According to GGA-PBEsol, Si-site Al (AlSi) in tetragonal HfSiO4 (I-4m2, #119) ((001) biaxial strain ε∥ = +1% (ordered-cell indexing), 1 of 4 sublattice sites) has a total spin magnetic moment of the cell of 1 μB and a largest atomic spin magnetic moment of 0.113 μB.
At the DFT-LDA level, neutral H at an interstitial site (H_i) in triclinic SiO2 (P1, #1) (simulation box of 24 atoms) shows a total spin magnetic moment of the cell of 1 μB and a largest atomic spin magnetic moment of 0.355 μB.
At the GGA-PBE level, a neutral Mg vacancy defect (VMg) in rhombohedral MgSiO3 (R32, #155) (simulation box of 40 atoms) shows a total spin magnetic moment of the cell of 2 μB and a largest atomic spin magnetic moment of 0.302 μB.
At the GGA-PBE level, a neutral Hf vacancy in HfPtSSe3 (Pm) (24-atom cell) shows a total spin magnetic moment of the cell of 0.000 μB and a largest atomic spin magnetic moment of 0.000 μB.